Relaxed structures from a DFT study of these cases:
- an O vacancy with added N near the interface of HfO2/SiO2 on Si(001)
- an O vacancy near the interface of HfO2/SiO2 on Si(001)

They can include metastable forms and reference structures, such as a clean host or a free molecule. Learned potentials proposed many of the starting structures, and made any amorphous part.

A periodic cell (H4Hf33NO129Si122, charge -1), relaxed in HSE06:
289
Lattice="10.8885 0 0 0 10.8885 0 1.0762 -0.3654 37.9438" pbc="T T T"
O 2.864 2.717 0.146
O 8.33 8.105 0.2
Si 4.039 3.843 0.293
Si 9.47 9.261 0.266
Si 1.605 1.723 0.427
Si 2.012 7.051 0.375
Si 4.111 9.386 0.429
Si 7.208 6.972 0.502
Si 7.514 1.793 0.582
Si 9.181 3.568 0.624
Si 0.25 8.144 1.544
Si 2.835 0.047 1.624
Si 8.49 0.011 1.714
Si 5.678 2.776 1.661
Si 3.033 5.458 1.715
Si 5.64 8.191 1.748
Si 8.312 5.383 1.802
Si 0.11 2.757 1.856
Si 4.277 1.375 2.983
Si 9.792 6.791 2.997
Si 1.534 9.526 3.002
Si 7.042 9.569 3.049
Si 1.567 4.155 3.068
Si 4.348 6.796 3.126
Si 9.79 1.287 3.192
Si 6.931 4.101 3.16
Si 5.637 0.024 4.383
Si 2.934 2.738 4.375
Si 8.356 2.701 4.434
Si 0.221 5.486 4.437
Si 2.919 8.184 4.383
Si 8.412 8.163 4.367
Si 5.649 5.462 4.534
Si 0.262 10.831 4.494
Si 1.612 1.369 5.783
Si 6.988 1.361 5.779
Si 4.256 4.078 5.802
Si 9.739 4.087 5.768
Si 1.574 6.842 5.779
Si 7.064 6.833 5.797
Si 4.292 9.538 5.758
Si 9.74 9.494 5.795
Si 8.367 -0.005 7.11
Si 0.22 2.725 7.124
Si 5.643 2.727 7.135
Si 2.916 5.47 7.131
Si 5.67 8.187 7.128
Si 2.958 0.016 7.151
Si 8.399 5.448 7.153
Si 0.212 8.155 7.16
Si 4.319 1.374 8.519
Si 9.723 1.361 8.469
Si 1.565 4.112 8.484
Si 7.006 4.084 8.489
Si 4.304 6.808 8.485
Si 9.747 6.804 8.53
Si 1.579 9.527 8.491
Si 7.032 9.542 8.496
Si 11.062 -0.025 9.818
Si 8.355 2.712 9.841
Si 2.96 2.784 9.828
Si 2.963 8.182 9.847
Si 5.698 0.017 9.86
Si 5.658 5.447 9.854
Si 11.1 5.437 9.875
Si 8.371 8.175 9.871
Si 1.565 1.377 11.061
Si 9.683 4.09 11.195
Si 1.591 6.819 11.193
Si 6.994 6.817 11.22
Si 4.368 9.526 11.202
Si 7.034 1.358 11.264
Si 4.324 4.104 11.26
Si 9.713 9.537 11.257
Si 2.973 0.085 12.39
Si 11.06 2.648 12.422
Si 5.697 2.732 12.635
Si 2.975 5.526 12.58
Si 8.346 5.473 12.579
Si 5.694 8.176 12.644
Si 11.114 8.159 12.558
Si 8.323 -0.042 12.675
Si 1.537 4.048 13.676
Si 1.671 9.597 13.723
Si 4.293 1.315 13.908
Si 9.776 1.319 13.918
Si 9.723 6.847 13.936
Si 6.99 4.152 14.014
Si 4.27 6.893 14.046
Si 7.041 9.463 14.154
Si 2.627 2.522 15.033
Si 10.933 5.188 15.025
Si 0.565 0.174 15.142
Si 8.711 2.993 15.145
Si 3.302 8.765 15.176
Si 5.111 10.388 15.192
Si 5.876 5.795 15.362
Si 8.233 7.832 15.517
O 1.569 1.392 15.55
O 9.855 4.077 15.632
N 7.063 6.771 15.889
H 0.842 5.783 16.121
O 3.017 3.321 16.393
O 8.148 2.241 16.489
H 5.357 -0.069 16.599
O 11.257 10.262 16.567
O 5.02 5.283 16.675
O 2.535 8.656 16.662
O 9.044 8.209 16.931
Si 1.34 9.361 17.516
Si 2.566 3.389 17.934
Si 7.854 2.744 17.989
O 6.443 3.526 17.974
O 10.062 5.959 17.984
O 1.051 3.99 18.078
Si 5.273 4.633 18.105
Si 9.843 7.556 18.168
O 11.302 8.256 18.25
O 2.644 1.905 18.548
O 9.205 3.522 18.48
O 3.793 4.193 18.65
Si 10.49 4.53 18.616
O 2.023 10.253 18.689
O 7.525 1.497 18.946
O 5.89 5.581 19.281
Si 2.067 0.76 19.496
O 9.065 7.781 19.619
O 11.44 1.238 19.87
O 6.661 10.099 19.969
Si 7.535 0.565 20.24
O 10.698 4.754 20.201
O 9.115 0.246 20.498
Si 6.351 5.198 20.779
O 2.926 0.622 20.858
Si 10.395 1.031 21.05
O 7.798 4.561 21.091
Si 9.2 7.998 21.212
Hf 5.99 8.801 21.26
O 5.261 4.172 21.443
O 6.342 6.665 21.498
O 7.049 1.243 21.619
O 3.236 5.786 21.675
O 10.329 8.967 21.667
Hf 9.698 4.476 21.797
O 10.037 2.421 21.888
O 4.149 8.255 21.907
O 7.832 8.55 22.014
O 9.314 6.584 22.066
O 2.824 3.18 22.177
Si 3.87 4.392 22.192
O 1.551 7.734 22.157
O 11.074 0.304 22.335
Si 3.008 7.213 22.377
O 5.437 10.256 22.565
Hf 3.112 1.065 22.76
O 11.258 4.818 23.146
Hf 0.698 9.263 23.14
Hf 7.561 6.635 23.299
O 2.601 9.988 23.284
Hf 6.568 0.868 23.5
O 4.872 1.944 23.561
O 1.578 1.848 23.735
O 6.455 5.017 23.834
Hf 10.43 1.571 23.936
O 3.83 4.618 23.851
O 8.838 4.88 23.944
O 8.397 2.001 23.996
O 3.336 7.226 24.051
O 5.872 7.612 24.054
Hf 4.448 9.205 24.11
Hf 1.83 3.857 24.173
Hf 10.409 6.055 24.711
O 11.448 7.854 24.667
O 10.632 10.642 24.734
O 8.705 7.45 24.77
O 6.21 10.175 24.888
Hf 7.491 3.624 25.013
Hf 5.032 5.933 24.993
O 3.702 0.355 25.082
O 10.99 3.083 25.262
O 1.358 5.508 25.449
O 6.561 1.697 25.514
Hf 4.523 2.205 25.696
O 2.702 3.032 25.895
O 5.576 4.025 25.944
Hf 2.146 7.336 26.006
O 3.699 8.792 26.018
O 6.683 6.29 26.339
O 3.74 6.041 26.511
O 8.604 9.783 26.512
O 9.773 6.017 26.594
Hf 6.824 -0.222 26.74
Hf 8.292 7.594 26.767
Hf 10.523 10.447 26.785
O 1.452 0.791 26.865
O 7.975 3.77 26.913
O 1.276 9.141 26.873
Hf 3.018 10.488 26.907
O 9.923 1.472 27.05
Hf 0.93 2.729 27.154
O 4.685 0.927 27.351
O 6.495 8.853 27.561
Hf 6.501 4.934 27.898
O 9.969 7.95 28.012
O 1.93 6.917 28.066
O 7.252 1.159 28.176
O 10.378 3.933 28.2
O 2.23 3.805 28.322
Hf 8.865 2.517 28.379
O 4.897 3.707 28.485
Hf 3.371 5.487 28.493
O 8.02 6.187 28.545
Hf 9.951 5.878 28.734
O 5.208 6.422 28.848
O 2.771 9.729 28.876
O 10.615 10.343 28.869
Hf 0.825 8.527 28.972
Hf 5.585 1.896 29.2
O 0.914 1.886 29.366
O 7.289 3.479 29.412
Hf 5.761 8.358 29.387
O 5.396 10.509 29.656
O 3.72 1.525 29.9
O 11.054 6.953 30.107
Hf 2.35 2.99 30.202
O 9.258 1.881 30.267
O 2.884 5.124 30.378
O 7.369 8.235 30.376
Hf 3.599 10.385 30.526
Hf 10.885 0.5 30.581
O 9.538 4.652 30.765
O 4.413 8.505 30.9
O 0.9 9.371 30.881
O 5.849 2.502 31.247
Hf 7.922 3.253 31.399
O 1.936 0.857 31.608
O 1.063 3.698 31.67
Si 7.712 8.422 31.94
Si 10.582 4.504 31.977
O 3.511 3.404 32.061
O 7.071 4.932 32.094
Hf 11.16 7.876 32.138
O 9.171 7.86 32.189
O 9.878 0.109 32.277
O 2.4 7.226 32.258
O 7.466 9.965 32.327
Si 4.825 2.607 32.515
Hf 2.516 5.2 32.461
O 7.818 1.72 32.633
O 11.242 5.825 32.612
O 3.206 9.851 32.703
O 6.513 7.601 32.761
Si 8.412 0.261 32.931
O 4.24 1.129 32.877
Si 2.733 0.484 32.997
O 4.736 5.968 32.952
Hf 4.057 7.967 32.961
O 9.784 3.601 33.095
Si 6.383 5.953 33.103
O 5.426 3.309 33.856
O 11.179 8.718 33.932
O 1.916 0.788 34.317
O 2.444 5.225 34.419
O 7.19 5.852 34.515
O 8.266 0.079 34.552
Si 9.992 3.442 34.754
O 3.419 7.637 34.816
O 11.514 2.886 35.099
O 9.262 7.461 35.249
O 3.486 2.526 35.337
O 8.798 2.509 35.266
O 9.629 4.912 35.304
Si 5.11 2.788 35.386
Si 2.45 6.473 35.443
Si 10.753 8.141 35.369
O 6.205 1.571 35.518
Si 1.957 1.949 35.461
Si 8.483 6.064 35.49
Si 7.817 1.248 35.571
O 11.831 6.994 35.724
O 5.436 3.788 36.629
O 10.803 9.217 36.611
O 1.874 1.25 36.916
O 2.874 5.909 36.904
O 7.858 6.004 36.983
O 8.154 0.794 37.07
H 10.726 3.616 37.23
H 5.833 9.592 37.161
O 4.104 7.891 37.893
